First-principles data

* GaAl4As2Sb3 [Cm]: DFT (PBEsol) photon energy at which the absorption coefficient reaches 10 μm⁻¹ 1.937 eV, power reflection coefficient at 589 nm 39.91 %, real part of the complex refractive index at 589 nm 4.331, extinction coefficient k at 589 nm 0.640, real part of the complex refractive index at 193 nm 0.875, extinction coefficient k at 193 nm 2.300
* Ba3As2S8 [P-3m1]: HSE06 hybrid DFT photon energy at which the absorption coefficient reaches 10 μm⁻¹ 3.973 eV, power reflection coefficient at 589 nm 16.32 %, real part of the complex refractive index at 589 nm 2.356, extinction coefficient k at 589 nm 0.000, real part of the complex refractive index at 193 nm 2.893, extinction coefficient k at 193 nm 1.276
* Ca8BiSbTe4Br2 [C222]: r2SCAN+D4 photon energy at which the absorption coefficient reaches 10 μm⁻¹ 2.344 eV, power reflection coefficient at 589 nm 25.50 %, real part of the complex refractive index at 589 nm 3.019, extinction coefficient k at 589 nm 0.238, real part of the complex refractive index at 193 nm 1.615, extinction coefficient k at 193 nm 1.844
* potassium hydrogen sulfide [Pmc21]: DFT (PBEsol) photon energy at which the absorption coefficient reaches 10 μm⁻¹ 5.016 eV, power reflection coefficient at 589 nm 6.316 %, real part of the complex refractive index at 589 nm 1.671, extinction coefficient k at 589 nm 0.000, real part of the complex refractive index at 193 nm 1.843, extinction coefficient k at 193 nm 1.104